Calculated properties

compound	system	functional	remark	quadrupole coupling C_Q of ¹⁷O [MHz]
amorphous InGaZnO4 of low density (5.24 g/cm³)	O atom (bonded to 3 In and 1 Zn; to 2 In and 1 Zn without the defect; 2.79 Å from the defect) at interstitial H (charge -1; as H on metal; nearest metals In at 1.8 Å, In at 2.8 Å, Ga at 3.0 Å, Zn at 3.2 Å and In at 3.3 Å)	HSE06 on r2SCAN geometries	such values missed their lab check; a learned potential made the glass; usually not the lowest form at this charge; includes a lasting rearrangement of the glass	4.37